Simulation summary

formula  case  method  remark  result
transition state of the gas-phase oxidative addition IrCp + H2 → IrH2Cp  triplet PES  ωB97X-D3(BJ)  -  H-H distance (breaking bond) 0.76 Å; H-H Mayer bond order (breaking bond) 0.97; Ir-H distance (shorter forming bond) 3.00 Å; Ir-H Mayer bond order (shorter forming bond) 0.03; Ir-H distance (longer forming bond) 3.76 Å; Ir-H Mayer bond order (longer forming bond) 0.00
gas-phase oxidative addition Ir(EtCp) + H2 → IrH2(EtCp)  -  ωB97X-D3(BJ)  -  H-H distance (broken bond, in the product) 2.10 Å; H-H Mayer bond order (broken bond, in the product) 0.00; Ir-H distance (new bond in the product) 1.61 Å; Ir-H Mayer bond order (new bond in the product) 0.93; Hirshfeld charge on the Ir in the product 0.07 e
formation of [IrH2(acac)(CO)2] by gas-phase oxidative addition of H2 to [Ir(acac)(CO)2]  acac: acetylacetonate  ωB97X-D3(BJ)  -  H-H distance (broken bond, in the product) 2.15 Å; H-H Mayer bond order (broken bond, in the product) 0.03; Ir-H distance (shorter new bond in the product) 1.58 Å; Ir-H Mayer bond order (shorter new bond in the product) 0.88; Ir-H distance (longer new bond in the product) 1.61 Å; Ir-H Mayer bond order (longer new bond in the product) 0.85
the transition state of the gas-phase oxidative addition CuI + H2 → CuH2I  triplet path  ωB97X-D3(BJ)  -  H-H distance (breaking bond) 1.29 Å; H-H Mayer bond order (breaking bond) 0.14; Cu-H distance (shorter forming bond) 1.52 Å; Cu-H Mayer bond order (shorter forming bond) 0.79; Cu-H distance (longer forming bond) 1.84 Å; Cu-H Mayer bond order (longer forming bond) 0.35
transition state for the gas-phase protolysis reaction SiHCl3 + CH3CH(CH3)OH → SiCl3OCH(CH3)2 + H2  reaction path with spin multiplicity 1  ωB97X-D3(BJ)  -  H-H distance (forming bond) 1.11 Å; H-H Mayer bond order (forming bond) 0.37
activated complex of the gas-phase reaction in which SiH4 silylates GeH4 to yield GeH3SiH3 and H2  reaction path with spin multiplicity 1  ωB97X-D3(BJ)  -  H-H distance (forming bond) 1.14 Å; H-H Mayer bond order (forming bond) 0.27
the gas-phase addition WOF4 + H2 → WH(OH)F4  -  ωB97X-D3(BJ)  -  H-H distance (broken bond, in the product) 3.87 Å; H-H Mayer bond order (broken bond, in the product) 0.00; W-H distance (new bond in the product) 1.70 Å; W-H Mayer bond order (new bond in the product) 0.95; H-O distance (new bond in the product) 0.97 Å; H-O Mayer bond order (new bond in the product) 0.93
the gas-phase oxidative addition MoCp2 + H2 → MoH2Cp2  -  ωB97X-D3(BJ)  -  H-H distance (broken bond, in the product) 2.04 Å; H-H Mayer bond order (broken bond, in the product) 0.00; Mo-H distance (new bond in the product) 1.67 Å; Mo-H Mayer bond order (new bond in the product) 0.84; Hirshfeld charge on the Mo in the product 0.35 e
reactant complex of the gas-phase reaction MoH2Cp2 + SiH3OH → MoH(OSiH3)Cp2 + H2  singlet; second reactant: a molecular model of a lone silanol, in its smallest model; surface modeled: silica  ωB97X-D3(BJ)  -  H-H distance (bond that the reaction forms) 1.96 Å; H-H Mayer bond order (bond that the reaction forms) 0.00
the gas-phase addition Nb((CH3)3CN)(N(CH3)2)3 + H2 → NbH((CH3)3CNH)(N(CH3)2)3  -  ωB97X-D3(BJ)  -  H-H distance (broken bond, in the product) 3.07 Å; H-H Mayer bond order (broken bond, in the product) 0.00; Nb-H distance (new bond in the product) 1.74 Å; Nb-H Mayer bond order (new bond in the product) 0.94; H-N distance (new bond in the product) 1.02 Å; H-N Mayer bond order (new bond in the product) 0.93
TS(RuCl4 + H2 → RuH2Cl4, gas-phase oxidative addition)  reaction path with spin multiplicity 1  ωB97X-D3(BJ)  spin-contaminated  H-H distance (breaking bond) 0.91 Å; H-H Mayer bond order (breaking bond) 0.48; Ru-H distance (shorter forming bond) 1.65 Å; Ru-H Mayer bond order (shorter forming bond) 0.49; Ru-H distance (longer forming bond) 1.66 Å; Ru-H Mayer bond order (longer forming bond) 0.41
reactant complex of the gas-phase reaction MoH2Cp2 + HOSiH2OSiH2OH → MoH(OSiH2OSiH2OH)Cp2 + H2  singlet; second reactant: a molecular model of a pair of neighbouring silanols; surface modeled: silica  ωB97X-D3(BJ)  -  H-H distance (bond that the reaction forms) 1.89 Å; H-H Mayer bond order (bond that the reaction forms) 0.00
gas-phase oxidative addition Ru(C2H5)Cp(CO) + H2 → RuH2(C2H5)Cp(CO)  -  ωB97X-D3(BJ)  a species has a lower, rearranged form  H-H distance (broken bond, in the product) 2.73 Å; H-H Mayer bond order (broken bond, in the product) 0.00; Ru-H distance (new bond in the product) 1.57 Å; Hirshfeld charge on the Ru in the product 0.32 e
transition state of the gas-phase oxidative addition Pt(CH3)2(cod) + H2 → PtH2(CH3)2(cod)  singlet path; cod: 1,5-cyclooctadiene  ωB97X-D3(BJ)  -  H-H distance (breaking bond) 1.10 Å; H-H Mayer bond order (breaking bond) 0.43; Pt-H distance (shorter forming bond) 1.65 Å; Pt-H Mayer bond order (shorter forming bond) 0.54; Pt-H distance (longer forming bond) 1.67 Å; Pt-H Mayer bond order (longer forming bond) 0.48
oxidative addition reaction MoCl4 + H2 → MoH2Cl4 in the gas phase  -  ωB97X-D3(BJ)  -  H-H distance (broken bond, in the product) 1.54 Å; H-H Mayer bond order (broken bond, in the product) 0.03; Mo-H distance (new bond in the product) 1.62 Å; Mo-H Mayer bond order (new bond in the product) 0.88; Hirshfeld charge on the Mo in the product 0.63 e
gaseous H2⁺  doublet, cation of: hydrogen  ωB97X-D3(BJ)  -  H-H distance 1.096 Å